DFT results

Task: estimate the r²SCAN+rVV10 result for a slab model of the monoclinic HfO$_{2}$ (111) surface (P21/c, free-standing, 8 cation layers) (uncovered surfaces) (remark: this method missed its lab check).
Answer: interlayer relaxation between cation layers 1 and 2 relative to the bulk (numbered from the surface, averaged over both faces) -0.2 %, interlayer relaxation between cation layers 2 and 3 relative to the bulk (numbered from the surface, averaged over both faces) 0.2 %, interlayer relaxation between cation layers 3 and 4 relative to the bulk (numbered from the surface, averaged over both faces) 0.1 % and interlayer relaxation between cation layers 4 and 5 relative to the bulk (numbered from the surface, averaged over both faces) 0.0 %

Q: What does r²SCAN+rVV10 give for a freestanding (111)-oriented Hf$_{0.5}$Zr$_{0.5}$O$_{2}$ thin film 8 cation layers thick, cut from the ferroelectric orthorhombic Pca2_1 phase (c as the polar axis, Hf layers alternating with Zr layers, 45 Å² surface cell with 4 H$_{2}$O added to each side and 1 H⁺ removed from the positive side and placed on the negative side) (remark: not checked against measurements)?
A: The cation interlayer relaxation Δd_1,2 vs. bulk (counted from the P+ surface) is -0.6 %, the cation interlayer relaxation Δd_2,3 vs. bulk (counted from the P+ surface) is -0.3 %, the cation interlayer relaxation Δd_3,4 vs. bulk (counted from the P+ surface) is -0.1 %, the cation interlayer relaxation Δd_4,5 vs. bulk (counted from the P+ surface) is 0.0 %, the cation interlayer relaxation Δd_5,6 vs. bulk (counted from the P+ surface) is 0.1 % and the cation interlayer relaxation Δd_6,7 vs. bulk (counted from the P+ surface) is 0.0 %.